Task: estimate the r2SCAN+U result for triclinic CoFe(PO4)2 in P1.
Answer: avg. Bader charge (Co) 1.83 e, avg. Bader charge (Fe) 2.05 e, avg. Bader charge (P) 3.90 e and avg. Bader charge (O) -1.46 e

Q: What does DFT (r2SCAN) give for IrPtZn2 in P4/mmm?
A: The avg. Bader charge (Ir) is -0.64 e, the avg. Bader charge (Pt) is -0.66 e and the avg. Bader charge (Zn) is 0.65 e.

Q: What does r2SCAN+U give for trigonal CoRuAsO6 in P-31c?
A: The avg. Bader charge (Co) is 1.52 e, the avg. Bader charge (Ru) is 2.12 e, the avg. Bader charge (As) is 2.85 e and the avg. Bader charge (O) is -1.08 e.

Task: estimate the r2SCAN+rVV10 result for monoclinic NaInSn2Br8 in P2/m.
Answer: avg. Bader charge (Na) 0.87 e, avg. Bader charge (In) 1.53 e, avg. Bader charge (Sn) 1.21 e and avg. Bader charge (Br) -0.60 e